First-principles data

1. C15 CaPt2 [Fd-3m], (100) surface, ending in half a plane of Ca over 2 Pt: r2SCAN workfunction 3.49 eV
2. monoclinic Mn<sub>2</sub>LiO<sub>4</sub>(100) surface [No. 12], top layer Li, then 2 O and, on the other side, top layer Mn<sub>2</sub>O<sub>4</sub>, then Li: r2SCAN+U average surface energy 0.81 J/m2, height of occupied surface states above the valence-band maximum (VBM) 0.21 eV, mean tensile surface stress τ (in-plane average) -0.2 N/m
3. monoclinic FeTeO<sub>3</sub>F(001) surface [No. 14], top layer F, then FeO, from the bulk band edges: r2SCAN+U EA 5.84 eV
4. zinc-blende BN, complex formed by a nitrogen vacancy defect and oxygen on the nitrogen site (VN–ON): r2SCAN (remark: O_N–v_N can rearrange into a lower defect; at or just beyond a band edge in HSE06) trap level E<sub>t</sub> − E<sub>v</sub> (+3/+2) -0.55 eV